{"compound": "amorphous Si2N2O", "system": "reaction Si-N + HF → Si-F + H-N of one molecule with one Si-N bond, at the bond with the lowest transition state found", "method": "rev-vdW-DF2 on r²SCAN+rVV10 geometries", "remark": "barely checked against measurements; a learned potential made the glass; probably about 0.2 eV too low, to judge by coupled cluster on molecules; the molecule may have easier ways to react; the attacked bond doesn't fully break", "transition-state energy above the molecule's lowest state beside the bond [eV]": 0.38}
{"compound": "Ag(111) at a terrace loading of 3.5 Cl/nm²", "system": "etch step *AgCl + *Cl → AgCl2(g) (the Ag is an adatom, and takes Cl from the terrace), surface unit cell of 1.15 nm²", "method": "RPBE//r²SCAN+rVV10", "remark": "not checked against measurements", "activation energy [eV]": -0.01}
{"compound": "a-Al2O3 with a surface OH coverage of 7.2 per nm²", "system": "reaction BuCCH → C6H9* + H* (by C-H scission; BuCCH = 1-hexyne), 1.11 nm² surface unit cell", "method": "optB88-vdW//r²SCAN+rVV10", "remark": "r2SCAN+rVV10 missed its lab check on barriers; a lower path may exist; includes a surface proton's move; one patch of a glass that a learned potential made; the slab has a lower form", "activation barrier relative to the adsorbed state [eV]": 1.37}
{"compound": "hydroxylated anatase TiO2(001), with 4.7 terminal OH per nm²", "system": "etch step *Ti + *OH + HF(g) + HF(g) → *Ti-F + HF(g) + H2O(g) (HF turning OH into H2O, with a second HF as the proton's relay), 1.28 nm² cell", "method": "RPBE//r²SCAN+rVV10", "remark": "not checked against measurements", "Ea from the adsorbed state [eV]": 0.80, "transition-state energy vs. reactants at infinite separation [eV]": 0.06}
{"compound": "β-Si3N4(10-10) with NH2 and NH coverages of 4.5 and 4.5 nm⁻²", "system": "etch step (*N)3Si(NH2) + HF(g) + NH3(g) → (*N)3SiF + NH3(g) + NH3(g) (HF replacing NH2, with NH3 as the proton's relay), 1.32 nm² supercell", "method": "rev-vdW-DF2//r²SCAN+rVV10", "remark": "r2SCAN+rVV10 missed its lab check on barriers", "activation barrier (from an intermediate) [eV]": 0.81, "relative TS energy (separated reactants = 0) [eV]": -0.61, "energy barrier for the back reaction from the adsorbed product complex [eV]": 1.01, "effective activation energy Ea,eff (largest rise from any state to any subsequent state, desorption included) [eV]": 0.81}
{"compound": "α-cristobalite SiO2(101) with a single-silanol density of 4.9 × 10^14 cm⁻²", "system": "etch step (*O)2SiF2 + HF(g) + H2O(g) → (*O)SiF3 + *OH + H2O(g) (HF breaking the Si-O back bond, with H2O as the proton's relay; once the site has reacted with 1 HF), surface unit cell of 1.63 nm²", "method": "ωB97M-V//r²SCAN+rVV10", "remark": "r2SCAN+rVV10 missed its lab check on barriers; the saddle may be that of another motion", "Ea from the adsorbed state [eV]": 0.74, "transition-state energy vs. reactants at infinite separation [eV]": -0.40, "energy barrier of the back reaction from the adsorbed products [eV]": 0.53, "Ea,overall (largest rise from any state to a later one, incl. desorption) [eV]": 0.81}
{"compound": "strained Si0.5Ge0.5(001)-(2×1):H, lattice-matched in plane to Si (strain −2.0%)", "system": "reaction PH3(g) + H* → PH2* + H2(g) (exchange with a surface group; the two bonds swap partners) at a surface Si atom, surface cell area 2.36 nm²", "method": "ωB97M-V//r²SCAN+rVV10 with a CCSD(T) cluster correction", "remark": "not checked against measurements; one random arrangement of the alloy", "Ea from the adsorbed state [eV]": 2.55, "saddle-point energy relative to the separated reactants [eV]": 2.27, "reverse barrier height with respect to the products in their adsorbed state [eV]": 2.56, "Ea,overall incl. desorption (largest energy increase from any state to a later one) [eV]": 2.55}
{"compound": "Mo(110) with 8.0 F per nm² on its terrace", "system": "etch step *MoOF3 + *F → MoOF4(g) (the Mo is an adatom, and takes F from the terrace), 1.12 nm² cell", "method": "rev-vdW-DF2//r²SCAN+rVV10", "remark": "not checked against measurements; a higher saddle may lie on the way; the reference surface isn't in its lowest form", "activation energy [eV]": 0.82, "energy barrier of the back reaction from the adsorbed products [eV]": 0.49, "Ea,overall (largest rise from any state to a later one, incl. desorption) [eV]": 3.25}
{"compound": "H-covered Si(001)-2×1 with unrebonded SB steps", "system": "reaction BH3(g) + H* → BH2* + H2(g) (exchange with a surface group; the two bonds swap partners) at a surface Si atom at a step's edge, 4.73 nm² cell", "method": "RPBE//r²SCAN+rVV10", "remark": "not checked against measurements; a higher saddle may lie on the way; the saddle covers only a later part of the step", "Ea from the adsorbed state [eV]": 0.77, "saddle-point energy relative to the separated reactants [eV]": 0.40, "reverse barrier height with respect to the products in their adsorbed state [eV]": 0.34}
{"compound": "a-HfO2 with a surface OH coverage of 6.7 per nm²", "system": "reaction OH* + BuNH2 → C4H10N* + H2O (BuNH2 = butylamine), 1.19 nm² surface unit cell", "method": "ωB97M-V//r²SCAN+rVV10", "remark": "r2SCAN+rVV10 missed its lab check on barriers; one patch of a glass that a learned potential made", "activation barrier relative to the adsorbed state [eV]": 1.41, "ETS − E(separated reactants) [eV]": -0.16}
{"compound": "TiN(100) (clean surface)", "system": "reaction Zr(NMe2)4 → C8H23N4Zr* + H* (by C-H scission, on the surface's metal atoms; Zr(NMe2)4 = tetrakis(dimethylamido)zirconium), 1.16 nm² surface unit cell", "method": "rev-vdW-DF2//r²SCAN+rVV10", "remark": "r2SCAN+rVV10 missed its lab check on barriers; crowded by its periodic images", "activation barrier relative to the adsorbed state [eV]": 0.95, "ETS − E(separated reactants) [eV]": -1.72}
{"compound": "hydroxylated rutile SnO2(110) with 4.7 terminal OH and 4.7 bridging OH per nm²", "system": "reaction O-H* + GaMe3 → O-GaMe2* + CH4 (first ligand exchange), surface cell area 1.29 nm²", "method": "rev-vdW-DF2//r²SCAN+rVV10", "remark": "r2SCAN+rVV10 missed its lab check on barriers; a higher saddle may lie on the way; sensitive to the slab's thickness", "Ea from the adsorbed state [eV]": 0.38, "saddle-point energy relative to the separated reactants [eV]": -0.27, "reverse barrier height with respect to the products in their adsorbed state [eV]": 1.71, "Ea,overall incl. desorption (largest energy increase from any state to a later one) [eV]": 0.38}